DFT results

At the r2SCAN meta-GGA level, Pb2HfRuO6 (I4mm) (remark: doubtful: it includes the strain energy of another functional's geometry) shows an enthalpy of formation of -2.00 eV per atom. According to r2SCAN+SOC, Li2BC2 (No. 139) has an enthalpy of formation of 0.68 eV per atom. According to DFT (PBE), Mg2HfZrO6 (P4/mmm) (remark: doubtful: it includes the strain energy of another functional's geometry) has an enthalpy of formation of -2.52 eV per atom. At the DFT-LDA level, ordered Mo0.75W0.25Te2 (No. 44) (remark: doubtful: it includes the strain energy of another functional's geometry) shows an enthalpy of formation of -0.18 eV per atom. At the SCAN level, CeCu2Ge2 (No. 139) (remark: doubtful: it includes the strain energy of another functional's geometry) shows an enthalpy of formation of -0.59 eV per atom. At the MS2 level, Ga2PI (No. 156) (remark: doubtful: it includes the strain energy of another functional's geometry) shows an enthalpy of formation of -0.09 eV per atom. At the r2SCAN meta-GGA level, AgSnF6 (P-1) (remark: doubtful: it includes the strain energy of another functional's geometry) shows an enthalpy of formation of -2.12 eV per atom. At the PET-MAD-S 1.6 (machine-learned potential) level, PdAuSn8 (No. 21) shows an enthalpy of formation of -0.06 eV per atom. At the DFT (PBEsol) level, ordered In0.8Al0.2P0.2As0.8 (No. 8) shows an enthalpy of formation of -0.24 eV per atom. According to optB86b-vdW, ordered Na0.5K0.5Ta0.5Nb0.5O3 (No. 146) (remark: doubtful: it includes the strain energy of another functional's geometry) has an enthalpy of formation of -2.79 eV per atom. At the DFT (PBE) level, MnPdGe (No. 189) shows an enthalpy of formation of -0.27 eV per atom. According to r2SCAN meta-GGA, Li3Os3PdO8 (No. 166) has an enthalpy of formation of -1.04 eV per atom. At the LAK level, SrSnZr2O6 (No. 123) (remark: doubtful: it includes the strain energy of another functional's geometry) shows an enthalpy of formation of -3.07 eV per atom. At the DFT-LDA level, Ti3W3Sb2 (No. 155) (remark: doubtful: it includes the strain energy of another functional's geometry) shows an enthalpy of formation of -0.20 eV per atom. According to RPBE, GaVC2 (No. 186) has an enthalpy of formation of 0.32 eV per atom. At the DFT-LDA level, ordered Si0.5Ge0.5 (No. 8) (remark: doubtful: it includes the strain energy of another functional's geometry) shows an enthalpy of formation of 0.01 eV per atom. According to optB86b-vdW, ordered Ta0.4Nb0.6P (No. 187) (remark: doubtful: it includes the strain energy of another functional's geometry) has an enthalpy of formation of -1.01 eV per atom. At the DFT (PBE) level, ordered Hf0.75Zr0.25N (No. 65) (remark: doubtful: it includes the strain energy of another functional's geometry) shows an enthalpy of formation of -1.88 eV per atom. According to DFT-LDA, ordered AlP0.75As0.25 (No. 121) has an enthalpy of formation of -0.60 eV per atom. According to DFT (PBE), NiSi (No. 216) has an enthalpy of formation of 0.24 eV per atom. In experiments on NiSi (Pnma), the formation enthalpy is -89.6 kJ/mol, or -0.464 eV/atom (298 K). According to r2SCAN meta-GGA, In4GaAlP6 (No. 8) (remark: doubtful: it includes the strain energy of another functional's geometry) has an enthalpy of formation of -0.45 eV per atom. At the r2SCAN+rVV10 level, CdSnO2 (No. 99) shows an enthalpy of formation of -1.05 eV per atom. At the DFT (PBEsol) level, CaZn5 (No. 191) shows an enthalpy of formation of -0.23 eV per atom. Measurements on it find a formation enthalpy of -138.1 kJ/mol (ξ). At the r2SCAN meta-GGA level, In4GeTe7 (P-3m1) (remark: doubtful: it includes the strain energy of another functional's geometry) shows an enthalpy of formation of -0.31 eV per atom. According to DFT (PBEsol), ordered Sn0.5Ge0.5Ti2O6 (No. 5) has an enthalpy of formation of -2.50 eV per atom. According to PET-OMat-S (machine-learned potential), ReMnAl2Si2 (P-4m2) (remark: not the ground state) has an enthalpy of formation of -0.24 eV per atom. According to rev-vdW-DF2, ordered Sc0.5In0.5N (No. 65) has an enthalpy of formation of -0.96 eV per atom. At the SevenNet-l3i5 (machine-learned potential) level, ScPO4 (No. 82) shows an enthalpy of formation of -2.83 eV per atom. At the RPBE level, MgAu2PbSn2 (No. 160) (remark: doubtful: it includes the strain energy of another functional's geometry) shows an enthalpy of formation of -0.22 eV per atom. At the DFT (PBEsol) level, ordered Mg0.125Cd0.25Zn0.625S (No. 156) (remark: doubtful: it includes the strain energy of another functional's geometry) shows an enthalpy of formation of -0.82 eV per atom. According to r2SCAN+rVV10, ordered ScSbSe0.5Te2.5 (No. 8) (remark: doubtful: it includes the strain energy of another functional's geometry) has an enthalpy of formation of -0.80 eV per atom. According to DFT-LDA, Cu2InAlO4 (C2/m) has an enthalpy of formation of -1.76 eV per atom.